Computed values

compound; symmetry; case; functional; conduction band minimum below the vacuum level [eV]
K₂PdS₈O₂₆; P1̄, #2; (010) slab, O-terminated, with O and O beneath, from the bulk band edges; r²SCAN; 5.66
AgBiF₄; I4₁/amd, #141; (101) slab, terminated by a half layer of F, with Ag beneath, from the bulk band edges; r²SCAN; 3.06
Ba₃TiS₅; I4/mcm, #140; (110) slab, Ba₂S₂-terminated, with Ba beneath, from the bulk band edges; HSE; 2.83
Zn₂Ni₃O₈; P6₃mc, #186; (101̄0) slab, terminated by a half layer of O, with O beneath, from the bulk band edges; r2SCAN+U; 6.49
alpha-Sr₂Cu(BO₃)₂; -; (001) slab, terminated by a half layer of Cu, with O beneath, from the bulk band edges; r²SCAN; 3.47
GeTe₂; I4̄2d, #122; (001) slab, terminated by a half layer of Ge, with 2 Te beneath, from the bulk band edges; r2SCAN+rVV10; 4.87
tetragonal Ru₂Ge₃; -; (102) slab, Ge-terminated, with Ge and 2 Ru beneath, from the bulk band edges; r²SCAN; 3.83
double perovskite Ca₂MgWO₆; -; (001) slab, terminated by 2 O, with MgW beneath, from the bulk band edges; r²SCAN; 3.10